DFT results

With DD-PBE0 on HSE06 geometries, we obtain for As on N's site next to interstitial F in wurtzite GaN (P63mc) (charge 0, spin 1/2, about Cs symmetry, nucleus: Ga with 3 N at 1.93 to 1.94 Å and 1 As at 2.30 Å, 2.3 Å from the atom with the most spin, mean of 2 alike) (remark: this charge is never the stable one) a C_Q(⁶⁹Ga) of 12.4 MHz and a net spin within the atom's Voronoi cell of 0.006 electrons. Calculations on the Ge-Ti pair (GeGa–TiGa) in β-gallium oxide (C2/m, No. 12) (charge +1, spin 1/2, on the Ga site with 4 O at a mean 1.84 Å and the Ga site with 6 O at a mean 2.00 Å, about C1 symmetry, nucleus: Ga with 4 O at 1.82 to 1.88 Å, 3.32 Å from the atom with the most spin) with r²SCAN on HSE06 geometries yield a C_Q(⁶⁹Ga) of 23.7 MHz and a net spin within the atom's Voronoi cell of 0.004 electrons.